Computed values

Crystal; Functional; Result
BaZnO2(01-12)/LiAlSi(110) heterointerface; r2SCAN+rVV10 with HSE06 band edges; "valence band step from LiAlSi to BaZnO2 -2.90 eV; conduction band step from LiAlSi to BaZnO2 0.614 eV"
P-4m2 CdZnTe2(100) [zincblende (110)] on F-43m AgI(110); r2SCAN+rVV10 with HSE06 band edges; "valence band step from AgI to CdZnTe2 0.466 eV; conduction band step from AgI to CdZnTe2 -0.281 eV"
K2PtCl4(111)/K2PdCl4(111) heterointerface; r2SCAN+rVV10 with HSE06 band edges; "valence band step from K2PdCl4 to K2PtCl4 0.765 eV; conduction band step from K2PdCl4 to K2PtCl4 0.788 eV"
GaS(0001)/InSiTe3(0001) heterointerface; r2SCAN+rVV10 with HSE06 band edges; "valence band step from InSiTe3 to GaS -0.611 eV; conduction band step from InSiTe3 to GaS 0.794 eV"
hexagonal ZnS(10-10) [4H polytype]/Cu2ZnSiS4(010) heterointerface; r2SCAN+rVV10 with HSE06 band edges; "valence band step from Cu2ZnSiS4 to ZnS -0.653 eV; conduction band step from Cu2ZnSiS4 to ZnS 0.0887 eV"
rhombohedral BaTiO3(11-20)/cubic SrZrO3(110) heterointerface; r2SCAN+rVV10 with HSE06 band edges; "valence band step from SrZrO3 to BaTiO3 -0.0353 eV; conduction band step from SrZrO3 to BaTiO3 -1.22 eV"
KSnAs(10-10)/tetragonal BaTiO3(100) heterointerface; r2SCAN+rVV10 with HSE06 band edges; "valence band step from BaTiO3 to KSnAs 3.36 eV; conduction band step from BaTiO3 to KSnAs 0.935 eV"
rhombohedral LaAlO3(0001)/GaGeTe(0001) heterointerface; r2SCAN+rVV10 with HSE06 band edges; "valence band step from GaGeTe to LaAlO3 -2.57 eV; conduction band step from GaGeTe to LaAlO3 1.87 eV"
AlF3(10-14)/PbZrO3(100) heterointerface; r2SCAN+rVV10 with HSE06 band edges; "valence band step from PbZrO3 to AlF3 -6.37 eV; conduction band step from PbZrO3 to AlF3 0.841 eV"
ZrS2(0001)/HfSiO4(101) heterointerface; r2SCAN+rVV10 with HSE06 band edges; "valence band step from HfSiO4 to ZrS2 -0.151 eV; conduction band step from HfSiO4 to ZrS2 -5.77 eV"
P21/m HfSe3(001) on I41/a SrWO4(001); r2SCAN+rVV10 with HSE06 band edges; "valence band step from SrWO4 to HfSe3 2.58 eV; conduction band step from SrWO4 to HfSe3 -2.54 eV"
ScNbO4(110)/LiAlGe(110) heterointerface; r2SCAN+rVV10 with HSE06 band edges; "valence band step from LiAlGe to ScNbO4 -4.83 eV; conduction band step from LiAlGe to ScNbO4 -0.0143 eV"